oxygen vacancy near the a-HfO2/a-SiO2 interface, 2.9 Å into the amorphous HfO2 from interface 2, total charge +1, reaction: H in the O vacancy → the vacancy + H on a nearby anion by r2SCAN meta-GGA (remark: one path at one site in one model; not checked against measurements) -> energy barrier from the initial state to the transition state 3.30 eV
bare rutile GeO2(110), etch step CF3I(g) → CF3 (on 1 O) + I (on 1 Ge) (CF3I breaking its C-I bond), 1.07 nm² cell by rev-vdW-DF2//r²SCAN+rVV10 (remark: not checked against measurements; sensitive to the slab's thickness) -> activation energy from the adsorbed state 1.68 eV, transition-state energy relative to the separated reactants 1.00 eV, activation energy of the reverse reaction 2.56 eV, overall reaction barrier, taken as the greatest climb from any state to one after it 1.68 eV
amorphous indium gallium zinc oxide with an atomic ratio of In:Ga:Zn = 3:1:1, O atom (bonded to 1 In, 1 Ga and 1 Zn; 2.53 Å from the defect) at interstitial H (charge -1; as H on metal; nearest metals In at 1.9 Å, In at 1.9 Å, Ga at 3.2 Å, Ga at 3.3 Å and Ga at 3.3 Å) by r2SCAN meta-GGA (remark: such values missed their lab check; a learned potential made the glass; usually not the lowest form at this charge) -> ¹⁷O quadrupole coupling constant (C_Q) 4.58 MHz, quadrupole asymmetry parameter η 0.85
vacant Si site near the boundary between Si2N2O and a Si(001) substrate, 9.0 Å into the Si from interface 2, at a site bonded to 4 Si by r2SCAN meta-GGA (remark: one site in one model; the defect moves or rebonds away from this site; a broken-symmetry spin state; the same calculation in HSE06 missed its lab check) -> thermodynamic transition level ε(0/-1) relative to the Si valence band maximum 0.42 eV